DFT results

cubic Ge1 Hf1 Ir1 Mn1 in F-43m by MS2 => mean atomic volume 14.5 Å3/atom